Computed values

* CoO bulk phase in Fm-3m, etch reaction CoO(s) + 2 HCl(g) + NH3(g) → CoCl2(NH3)(g) + H2O(g): r²SCAN+rVV10 energy of the overall reaction per atom removed -0.48 eV
* Ge(111) with a full monolayer of atomic H in atop positions, ordered monolayer of the alkene C20H40 (Ge-H* + R-CH=CH2 → Ge-CH2CH2R*, R = octadecyl), 4.81 molecules/nm², 2 per cell: rev-vdW-DF2 (remark: not checked against measurements) average reaction energy per adsorbate (uncoated surface and gas as reference, negative = favourable) -2.85 eV, areal reaction energy ΔE/A (uncoated surface and gas as reference, ΔE < 0 favorable) -13.7 eV/nm²
* otherwise H-saturated Ge(001)(2×1), reaction SbH3(g) → SbH2* + H* (dissociative adsorption; SbH2 goes to the Sn atom and H to the Ge atom) at the two atoms of one dimer (bare Ge and bare Sn), in-plane supercell area 2.56 nm²: HSE06-D3(BJ)//r²SCAN+rVV10 with a ωB97M-V cluster correction (remark: r2SCAN+rVV10 missed its lab check on barriers; one fragment hasn't reached its own site; other bonds change too) reverse barrier 1.49 eV
* SiH2I adsorbed on Si-terminated IrSi(011) (axes b < a < c) precovered with 4.4 PF3 per nm², 1.57 nm² cell: RPBE//rev-vdW-DF2 (remark: the same calculation in rev-vdW-DF2 missed its lab check on clean surfaces; an adsorbed state may be short-lived) formation energy (gas-phase references: SiH4, HI, H2) 0.15 eV, coverage-induced change in adsorption energy from the clean surface (positive if weaker) 1.90 eV
* amorphous phase of In-Ga-Zn-O with 5:1:6 cation stoichiometry, Zn atom (bonded to 5 O; 2.40 Å from the defect) at an O vacancy (charge +2; the missing O was bonded to 2 In and 2 Zn; nearest metals Zn at 2.1 Å, In at 2.2 Å, In at 2.3 Å, Zn at 2.4 Å and Zn at 3.2 Å): DFT (r2SCAN) (remark: such values missed their lab check; a learned potential made the glass; the sign means little, as η is near 1) ⁶⁷Zn NQCC (C_Q) -18.9 MHz, electric field gradient asymmetry parameter 0.95
* MgO in Fm-3m, Cr on Mg's site, charge +1, spin 3/2, about Oh symmetry, nucleus: Cr with 6 O at 2.02 Å, part of the defect and with the most spin: hybrid DFT (HSE06) (remark: transition-metal guests' couplings missed their lab check; the orbital term is left out, and may be large) isotropic ⁵³Cr hyperfine coupling constant 29.9 MHz, b(⁵³Cr) (hyperfine convention A∥ = a_iso + 2b) 0.00 MHz
* reaction Ni(Cp)* → Ni(cyclo[CCHCHCHCH])* + H* on Al-terminated Ni2Al3(10-11): optB88-vdW//rev-vdW-DF2 (remark: this method puts whole depositions too far uphill) energy of reaction with all species adsorbed separately 0.21 eV
* Be-substituted InAlP2 (P-4m2, 12.5% of the In sublattice, dopant concentration 1.4×10²¹ cm⁻³), atomically ordered alloy, neutral dopants on a regular lattice, r2SCAN cell of the dopant-free crystal, SOC off: DFT (r2SCAN) (remark: not checked against measurements) hole Fermi energy measured down from the top of the valence band 0.276 eV, EC − EF 2.219 eV